Q: What does DFT (LDA) give for Sc-W co-doped m-ZrO2 (P21/c), 12.5 cat% Sc and 6.25 cat% W (zero pressure, one Zr26Sc4W2O64 SQS) (remark: not checked against measurements)?
A: The energy relative to the polar orthorhombic Pca2_1 phase is -50.5 meV per formula unit.

Q: What does LAK on r²SCAN geometries give for an O atom (bonded to 2 In and 1 Ga at 1.79 to 2.17 Å) (the higher in coupling of 2 such) in amorphous In-Ga oxide (In:Ga = 1:2) (defect-free, quenched sample 3) (remark: such values missed their lab check; a learned potential made the glass)?
A: The C_Q (e²qQ/h) of ¹⁷O is 5.24 MHz.

Task: estimate the PBEsol on HSE06 geometries result for vanadium incorporated on the aluminum sublattice in wurtzite AlN (charge +1, spin 1/2, about Cs symmetry, nucleus: V with 4 N at 1.87 to 1.91 Å, part of the defect and with the most spin) (remark: not checked against measurements; not a gapped ground state in this method; sensitive to the k-mesh).
Answer: eQV_zz/h (⁵¹V) -2.87 MHz

Task: estimate the HSE06 on r²SCAN geometries result for an In atom (neighbours O at 2.02, 2.09, 2.24 and 2.28 Å; nearest metal Zn at 3.17 Å; 1.91 Å from the defect) at an O vacancy with one H 2.3 Å away (charge 0; as H on metal; the missing O was bonded to 3 In and 1 Zn; the metals nearest to the vacant site are In at 1.9 Å, In at 2.0 Å, In at 2.7 Å, Zn at 2.7 Å and In at 3.4 Å) in amorphous In-Ga-Zn-O (In:Ga:Zn = 5:1:3) (remark: not checked against measurements; a learned potential made the glass; the structure isn't a minimum in HSE06; this method's Ga and In couplings were 30 to 70% too small in two measured radicals; the isotropic part lacks core polarization; this form is never the stable one in HSE06).
Answer: ¹¹⁵In hyperfine tensor average (A_xx + A_yy + A_zz)/3 1304 MHz, principal ¹¹⁵In hyperfine coupling constant of least magnitude 1239 MHz, ¹¹⁵In HFCC (intermediate-magnitude principal component) 1244 MHz and ¹¹⁵In hyperfine coupling tensor principal component (largest in magnitude) 1429 MHz

Q: What does RPBE on r²SCAN geometries give for the recoil ejection of HfCl from the surface of hydroxylated monoclinic HfO2(001), with 7.6 bridging OH per nm², then modified (OH replaced by Cl: 5.7 per nm²) (kick along the outward normal to the group HfCl as a whole with ligands that it shared with its neighbours, which has 4 Hf-O, 1 Hf-Cl and 1 Cl-Hf bonds to the surface and whose Hf lies 2.52 Å below the highest atom, 1.06 nm² cell at 0 K) (remark: not checked against measurements)?
A: The frozen-geometry removal energy E_rem of neutral HfCl is 16.69 eV.

Q: What does r²SCAN ΔSCF give for a complex of boron incorporated on the gallium sublattice and calcium incorporated on the gallium sublattice in wurtzite GaN (charge -1, atom: N with 1 B at 1.46 Å, 2 Ga at 1.94 Å and 1 Ca at 2.28 Å, 1.5 Å from the defect) (remark: such values missed their lab check)?
A: The N 1s core-level binding energy shift from the defect-free crystal is -0.70 eV, the initial-state contribution to the N 1s core-level shift relative to the perfect crystal is -0.99 eV and the final-state term of the N 1s CLS (referenced to the defect-free bulk) is 0.29 eV.

Task: estimate the HSE06 ΔSCF on r²SCAN+rVV10 geometries result for a C atom (in C6H16O4V; bonded to 3 H and C; one of 4 alike) of the adsorbed product of the step O-VO(OiPr)2* + H2O → O-V(OH)2(OiPr)2* (earlier: VO(OiPr)3 binds at O-H and loses OiPr as iPrOH) on α-cristobalite SiO2(101) with 4.9 Q³ silanols/nm² (adsorbed at an areal density of 0.61/nm²) (remark: its lab check passed, but had no case like this; the product may have lower forms).
Answer: E_B(C 1s) (adsorbate-free surface E_vac = 0, calibrated to one experimental line) 290.16 eV

Task: estimate the DD-PBE0 on HSE06 geometries result for a complex of a substitutional gold impurity and interstitial vanadium in c-Si (charge +1, spin 1/2, about C2v symmetry, nucleus: Si with 4 Si at 2.33 to 2.42 Å and 1 V at 2.47 Å, 2.47 Å from the atom with the most spin, mean of 2 alike) (remark: the ground state is unsure; may be spin-contaminated).
Answer: net spin within the atom's Voronoi cell 0.036 electrons

Task: estimate the DFT-r2SCAN result for the recoil ejection of F from the surface of initially bare cubic TaN(100), then modified (N replaced by 3 F: 1.3 per nm²) (PKA: outermost F with 1 F–Ta bond to the surface, direction: outward normal, cell: 0.77 nm², temperature: 0 K) (remark: not checked against measurements).
Answer: neutral F removal energy at frozen geometry 6.12 eV

Q: What does LAK on r²SCAN geometries give for an O atom (bonded to 1 In, 1 Ga and 2 Zn; to 1 In and 3 Zn without the defect; 2.64 Å from the defect) at an O vacancy holding one H (charge -1; as H on metal; the missing O was bonded to 1 In, 1 Ga and 2 Zn; nearest metals Ga at 1.5 Å, Zn at 1.9 Å, In at 2.0 Å, Zn at 2.7 Å and Zn at 2.8 Å) in amorphous In-Ga-Zn-O (In:Ga:Zn = 5:1:6) (remark: such values missed their lab check; a learned potential made the glass; it may ionize in a larger cell; metals trap two of the electrons, and in HSE06 such forms are almost never as stable as charge +1)?
A: The C_Q (e²qQ/h) of ¹⁷O is -1.95 MHz.

Q: What does TASK on r²SCAN+rVV10 geometries give for a shorted capacitor of polar (Pca21) ZrO2 (001) between N-ended HfN(111) electrodes (8 cation planes thick, rock-salt HfN strained to fit the film, abrupt single-domain model, polarization counted from cubic fluorite) (remark: the same calculation in r2SCAN+rVV10 missed its lab check; an electrode reconstructed; includes any change in the interface's bonding)?
A: The change in electron Schottky barrier height on polarization reversal (P away from minus toward the electrode) is 0.04 eV.

Q: What does ωB97M-V//ωB97X-D3(BJ) give for gaseous Te(NEt2) (name: (diethylamido)tellurium) (remark: not checked against measurements; a ground state's spin is unsure; spin-contaminated)?
A: The adiabatic IE is 7.33 eV.

Q: What does LAK on r²SCAN geometries give for an In atom (bonded to 6 O at 2.07 to 2.40 Å) in amorphous In-Ga-Zn-O (In:Ga:Zn = 2:1:2) (quenched sample no. 7, free of defects) (remark: such values missed their lab check, which had only other elements; a learned potential made the glass)?
A: The nuclear quadrupole interaction constant C_Q(¹¹⁵In) is 302 MHz.

Task: estimate the LAK on r²SCAN geometries result for an O atom (of a hydroxyl; neighbours Zn at 2.05 Å (which has 4 O), Ga at 2.08 Å (5 O), Zn at 2.15 Å (4 O); H at 0.978 Å; 0.98 Å from the defect) at interstitial H (charge +1; as a hydroxyl; nearest metals Zn at 2.4 Å, Ga at 2.4 Å, Zn at 2.4 Å, Ga at 2.6 Å and Zn at 3.0 Å) in non-crystalline Ga-Zn oxide of metal composition Ga:Zn = 1:1 (remark: such values missed their lab check; a learned potential made the glass).
Answer: C_Q (e²qQ/h) of ¹⁷O -5.99 MHz and asymmetry parameter η of the electric field gradient tensor 0.29

Task: estimate the r²SCAN ΔSCF on r²SCAN+rVV10 geometries result for a C atom (in C4H10Al; bonded to 3 H and C; 1.5 Å above the adsorbate-free surface's top heavy atom) of reacted AlEt3 (split into C4H10Al (on O) and C2H5 (on Zn)) on hydroxylated wurtzite ZnO(0001) with a bridging OH density of 5.6 × 10¹⁴ cm⁻² (adsorbed at an areal density of 0.92/nm²) (remark: its lab check passed, but had no case like this; the slab has an unscreened polarization field; the slab's own field lowers the top's lines by roughly 0.2 eV against the substrate's; other products may be lower).
Answer: E_B(C 1s) (adsorbate-free surface E_vac = 0, calibrated to one experimental line) 288.13 eV

Task: estimate the r²SCAN ΔSCF on r²SCAN+rVV10 geometries result for a surface Zr atom (bonded to 6 O, and to Cl of the adsorbate; 1.1 Å below the adsorbate-free surface's top heavy atom; one of 2 alike) beside intact adsorbed SiHCl3 on clean (-111)-oriented monoclinic ZrO2 surface (adsorbed at an areal density of 0.75/nm²) (remark: its lab check passed, but had no case like this; at best metastable, as a reacted form is lower; less sure for a transition metal in a compound).
Answer: Zr 3d5/2 BE shift from the substrate signal 0.11 eV, Zr 3d5/2 BE shift from the substrate line (initial-state part only) 0.06 eV and final-state (screening) contribution to the Zr 3d5/2 binding energy shift from the substrate line 0.05 eV

Q: What does PBEsol ΔSCF on r²SCAN+rVV10 geometries give for a C atom (bonded to 3 H and O) of intact adsorbed OCH3 on adsorbate-free Cu(111) (adsorbed at an areal density of 1.14/nm²) (remark: not checked against measurements)?
A: The XPS chemical shift of C 1s vs. C bonded to 4 H in CH4(g) (adsorbate-free surface work function added) is -0.19 eV.

Q: What does RPBE give for an adsorbed Ag monomer on compressively strained Co(0001) (1.5%, biaxial)?
A: The nearest-neighbor Co distance at the saddle point of the minimum-barrier hop is 2.60 Å, the height h at the TS of the most favorable hop, above the top atom of the clean surface is 2.25 Å, the Bader charge at the transition state of the lowest-barrier hop is 0.01 e and the absolute Hirshfeld spin moment of the adatom at the saddle point of the easiest hop is 0.00 μ_B.

Task: estimate the DFT-HSE06 result for a complex of aluminum incorporated on the lanthanum sublattice and fluorine incorporated on the oxygen sublattice in A-type La2O3 (charge 0, spin 1/2, on the O site with 6 La at a mean 2.73 Å, about C1 symmetry, nucleus: La with 7 O at 2.33 to 2.74 Å, 3.86 Å from the atom with the most spin) (remark: the cell is far too small for this state; the isotropic part lacks core polarization).
Answer: ¹³⁹La isotropic hyperfine coupling constant 22.1 MHz and lanthanum-139 axial hyperfine parameter b (with A∥ = a + 2b) -0.35 MHz

Q: What does optB88-vdW//rev-vdW-DF2 give for Al(CH3)* on Al/Rh-terminated RhAl(110) with 6.9 Al(CH3)/nm² preadsorbed (surface cell area 1.01 nm²) (remark: the same calculation in rev-vdW-DF2 missed its lab check on clean surfaces)?
A: The formation energy with Al(s), CH4(g) and H2(g) as reference states is -0.04 eV and the change in adsorption energy relative to the clean surface (positive = weaker binding) is 1.00 eV.

Q: What does ωB97M-V/SMD//B3LYP-D4 with no outer waters give for [TaO(C2H4NO2)(OH)3]⁻(aq) (distorted octahedral, singlet, ligand bound by 1 O on N and 1 carbonyl O, protonated at amide N; ligand, in any protonation state: acetohydroxamate)?
A: The ε_HOMO is -8.934 eV, the E(LUMO) (may correspond to a diffuse state) is 0.905 eV, the continuum solvation energy is -362.7 kJ mol⁻¹ and the electric dipole moment μ (centre-of-mass origin) is 15.25 D.

Q: What does HSE06 ΔSCF on r²SCAN+rVV10 geometries give for a C atom (bonded to 3 H and N; C-N 1.48 Å; one of 4 alike) of intact adsorbed ZrCp(NMe2)3 on clean β-Si3N4(0001) surface (adsorbed at an areal density of 0.67/nm²) (remark: not checked against measurements; the surface is metastable, as it has a lower form; partly dissociated, with a bond stretched by over 18%)?
A: The C 1s core-level shift (CLS) referenced to C with 3 H and one N as bonded neighbors in an isolated ZrCp(NMe2)3 molecule is -0.11 eV.

Task: estimate the DD-PBE0 on r²SCAN geometries result for interstitial Ni in amorphous La2Hf2O7 (total cell charge 0, mean over cells of the lowest-energy site) (remark: not checked against measurements; a learned potential made the glass).
Answer: E_sol (ref. free Ni atom) -1.96 eV

Task: estimate the r²SCAN+rVV10 result for rock-salt MgO with 4 Ga for Mg and 2 Mg vacancies in 16 formula units (lowest arrangement found, stress-free, space group C2/m) (remark: not checked against measurements).
Answer: Ga effective coordination number 5.6, maximum Ga displacement from the ideal position 0.07 Å and maximum O displacement from the ideal position 0.22 Å